Simulation summary

formula  case  functional  result
stepped Si(001)-(2×1) with rebonded SB steps, H-terminated except at the reaction site  reaction GeCl2(g) → GeCl2* (addition to dangling bonds; the Ge atom bridges the two sites) at the two atoms of the upper terrace's last dimer (bare Si and bare Si), 4.73 nm² cell  r²SCAN+rVV10  length of the new Ge-Si bond in the product (shorter of two) 2.39 Å; length of the new Ge-Si bond in the product (longer of two) 2.39 Å
clean Si(001)-2×1, with one Sb atom in the nearest like top site that isn't bonded to the site  reaction GeH4(g) → GeH3* + H* (dissociative adsorption) at the two atoms of one dimer (bare Si and bare Si), 2.36 nm² cell  r²SCAN+rVV10  length of the new Ge-Si bond in the product 2.37 Å; length of the new H-Si bond in the product 1.49 Å
Si(001)-2×1 with H background coverage around the reaction site and one Ge surface atom at the nearest like site not bonded to that site  reaction Ge2H6(g) → GeH3* + GeH3* (dissociative adsorption) at the two atoms of one dimer (bare Si and bare Si), 2.36 nm² cell  r²SCAN+rVV10  length of the new Ge-Si bond in the product (shorter of two) 2.37 Å; length of the new Ge-Si bond in the product (longer of two) 2.37 Å
Si(001)-2×1 with H background coverage around the reaction site and one P surface atom at the nearest like site not bonded to that site  reaction Ge2H6(g) → GeH3* + GeH3* (dissociative adsorption) at the two atoms of one dimer (bare Si and bare Si), no H on P, 2.36 nm² cell  r²SCAN+rVV10  length of the new Ge-Si bond in the product (shorter of two) 2.37 Å; length of the new Ge-Si bond in the product (longer of two) 2.38 Å